Crystal  Case  Method  Remark  Result
amorphous InGaZnO4  O atom (bonded to 2 Ga and 1 Zn; 1.90 Å from the defect) at interstitial H (charge -1; as a hydroxyl; nearest metals Ga at 2.3 Å, Ga at 2.4 Å, Ga at 2.7 Å, Zn at 2.7 Å and Zn at 2.7 Å)  r2SCAN  such values missed their lab check; a learned potential made the glass; the structure isn't a minimum in HSE06; it may ionize in a larger cell; metals trap two of the electrons, and in HSE06 such forms are almost never as stable as charge +1; includes a lasting rearrangement of the glass; the sign means little, as η is near 1  ¹⁷O quadrupole coupling C_Q (eQV_zz/h) 4.99 MHz; quadrupole asymmetry parameter η 0.93
amorphous indium gallium zinc oxide with an atomic ratio of In:Ga:Zn = 3:1:2  O atom (bonded to 2 In and 1 Ga; to 1 In, 1 Ga and 1 Zn without the defect; 2.64 Å from the defect) at interstitial H (charge -1; as H on metal; nearest metals Zn at 1.7 Å, In at 1.9 Å, Ga at 2.4 Å, Zn at 3.2 Å and In at 3.3 Å)  HSE06 on r2SCAN geometries  such values missed their lab check; a learned potential made the glass; usually not the lowest form at this charge  ¹⁷O quadrupole coupling C_Q (eQV_zz/h) 5.03 MHz
amorphous indium gallium zinc oxide with an atomic ratio of In:Ga:Zn = 2:2:1  O atom (bonded to 2 In, 1 Ga and 1 Zn at 1.87 to 2.59 Å), undefected host, quenched structure no. 2  HSE06 on r2SCAN geometries  such values missed their lab check; a learned potential made the glass  ¹⁷O quadrupole coupling C_Q (eQV_zz/h) -3.35 MHz
Ga2O3 (amorphous)  O atom (bonded to 3 Ga; 3.27 Å from the defect) at an O vacancy (charge +2; the missing O was bonded to 4 Ga; nearest metals Ga at 2.1 Å, Ga at 2.2 Å, Ga at 2.3 Å, Ga at 2.4 Å and Ga at 3.3 Å)  r2SCAN  such values missed their lab check; a learned potential made the glass  ¹⁷O quadrupole coupling C_Q (eQV_zz/h) 5.14 MHz; quadrupole asymmetry parameter η 0.50
amorphous In-Ga oxide (In:Ga = 1:5)  O atom (bonded to 1 In and 2 Ga; 2.65 Å from the defect) at interstitial H (charge -1; as a hydroxyl; nearest metals Ga at 2.5 Å, In at 2.6 Å, Ga at 2.7 Å, Ga at 3.0 Å and Ga at 3.1 Å)  LAK on r2SCAN geometries  such values missed their lab check; a learned potential made the glass; metals trap two of the electrons, and in HSE06 such forms are almost never as stable as charge +1  ¹⁷O quadrupole coupling C_Q (eQV_zz/h) 5.63 MHz
amorphous In-Ga-Zn oxide (In:Ga:Zn = 2:1:2)  O atom (bonded to 2 In, 1 Ga and 1 Zn; 3.96 Å from the defect) at interstitial H (charge +1; as a hydroxyl; nearest metals Zn at 2.4 Å, Zn at 2.5 Å, In at 2.8 Å, Ga at 3.0 Å and In at 3.1 Å)  r2SCAN  such values missed their lab check; a learned potential made the glass  ¹⁷O quadrupole coupling C_Q (eQV_zz/h) 1.33 MHz; quadrupole asymmetry parameter η 0.51
amorphous oxide of In and Ga in the atomic ratio 1:1  O atom (bonded to 1 In and 2 Ga; 3.72 Å from the defect) at interstitial H (charge -1; as a hydroxyl; nearest metals Ga at 2.5 Å, In at 2.6 Å, Ga at 2.8 Å, In at 3.2 Å and In at 3.3 Å)  r2SCAN  such values missed their lab check; a learned potential made the glass; metals trap two of the electrons, and in HSE06 such forms are almost never as stable as charge +1  ¹⁷O quadrupole coupling C_Q (eQV_zz/h) 5.85 MHz; quadrupole asymmetry parameter η 0.50
amorphous indium gallium zinc oxide with an atomic ratio of In:Ga:Zn = 4:1:1  O atom (bonded to 2 In and 1 Ga; to 3 In and 1 Ga without the defect; 2.66 Å from the defect) at an O vacancy holding one H (charge -1; as H on metal; the missing O was bonded to 2 In, 1 Ga and 1 Zn; nearest metals Zn at 1.8 Å, In at 1.8 Å, Zn at 2.5 Å, In at 2.7 Å and In at 3.5 Å)  r2SCAN  such values missed their lab check; a learned potential made the glass; it may ionize in a larger cell; metals trap two of the electrons, and in HSE06 such forms are almost never as stable as charge +1  ¹⁷O quadrupole coupling C_Q (eQV_zz/h) 3.66 MHz; quadrupole asymmetry parameter η 0.29
amorphous indium gallium zinc oxide with an atomic ratio of In:Ga:Zn = 5:1:6  O atom (bonded to 1 In and 3 Zn; 3.68 Å from the defect) at interstitial H (charge -1; as a hydroxyl; nearest metals In at 2.5 Å, In at 2.6 Å, Zn at 2.6 Å, Zn at 2.7 Å and In at 2.9 Å)  LAK on r2SCAN geometries  such values missed their lab check; a learned potential made the glass; it may ionize in a larger cell; metals trap two of the electrons, and in HSE06 such forms are almost never as stable as charge +1; includes a lasting rearrangement of the glass; the sign means little, as η is near 1  ¹⁷O quadrupole coupling C_Q (eQV_zz/h) 3.03 MHz
amorphous indium gallium zinc oxide with an atomic ratio of In:Ga:Zn = 1:3:2  O atom (bonded to 2 Ga and 2 Zn at 1.87 to 2.08 Å), undefected host, quenched structure no. 3  LAK on r2SCAN geometries  such values missed their lab check; a learned potential made the glass; the sign means little, as η is near 1  ¹⁷O quadrupole coupling C_Q (eQV_zz/h) -2.20 MHz
amorphous indium gallium zinc oxide with an atomic ratio of In:Ga:Zn = 1:2:1  O atom (bonded to 3 In and 1 Zn; 2.90 Å from the defect) at an O vacancy holding one H (charge +1; as H on metal; the missing O was bonded to 3 In and 1 Ga; nearest metals In at 1.9 Å, In at 2.5 Å, In at 2.6 Å, Ga at 2.7 Å and Zn at 3.0 Å)  r2SCAN  such values missed their lab check; a learned potential made the glass; includes a lasting rearrangement of the glass  ¹⁷O quadrupole coupling C_Q (eQV_zz/h) 2.69 MHz; quadrupole asymmetry parameter η 0.10
amorphous indium gallium zinc oxide with an atomic ratio of In:Ga:Zn = 2:1:1  O atom (bonded to 2 In and 2 Zn at 1.96 to 2.22 Å), undefected host, quenched structure no. 1  r2SCAN  such values missed their lab check; a learned potential made the glass  ¹⁷O quadrupole coupling C_Q (eQV_zz/h) -3.09 MHz; quadrupole asymmetry parameter η 0.34
amorphous indium gallium zinc oxide with an atomic ratio of In:Ga:Zn = 1:1:2  O atom (of a hydroxyl; neighbours Ga at 1.89 Å (which has 4 O), Zn at 2.16 Å (3 O), In at 2.50 Å (6 O); H at 0.966 Å; 0.97 Å from the defect) at interstitial H (charge -1; as a hydroxyl; nearest metals Ga at 2.5 Å, Zn at 2.8 Å, In at 2.9 Å, Ga at 3.0 Å and Zn at 3.3 Å)  LAK on r2SCAN geometries  such values missed their lab check; a learned potential made the glass; metals trap two of the electrons, and in HSE06 such forms are almost never as stable as charge +1; includes a lasting rearrangement of the glass  ¹⁷O quadrupole coupling C_Q (eQV_zz/h) -6.87 MHz; quadrupole asymmetry parameter η 0.74
amorphous indium gallium zinc oxide with an atomic ratio of In:Ga:Zn = 4:2:3  O atom (bonded to 3 In at 2.05 to 2.12 Å), undefected host, quenched structure no. 3  r2SCAN  such values missed their lab check; a learned potential made the glass  ¹⁷O quadrupole coupling C_Q (eQV_zz/h) 4.54 MHz; quadrupole asymmetry parameter η 0.16
amorphous In-Ga-Zn oxide (In:Ga:Zn = 10:1:1)  O atom (neighbours Ga at 1.88 Å (which has 4 O), In at 2.19 Å (6 O), In at 2.21 Å (5 O), In at 2.43 Å (5 O); 3.59 Å from the defect) at interstitial H (charge -1; as H on metal; nearest metals In at 1.9 Å, In at 2.2 Å, In at 2.5 Å, In at 3.4 Å and In at 3.6 Å)  LAK on r2SCAN geometries  such values missed their lab check; a learned potential made the glass; usually not the lowest form at this charge; includes a lasting rearrangement of the glass  ¹⁷O quadrupole coupling C_Q (eQV_zz/h) -3.24 MHz; quadrupole asymmetry parameter η 0.59
amorphous oxide of In and Ga in the atomic ratio 3:1  O atom (bonded to 4 In at 2.15 to 2.24 Å), undefected host, quenched structure no. 4  r2SCAN with semicore states  such values missed their lab check; a learned potential made the glass  ¹⁷O quadrupole coupling C_Q (eQV_zz/h) 1.86 MHz